Calculations on Cu3Pt2Ag4 [Fmm2] with WC (remark: doubtful: it includes the strain energy of another functional's geometry) yield an E_mix (ref. Pt5Ag4 and Cu5Ag4, both I4/mmm) of -37.75 meV atom⁻¹.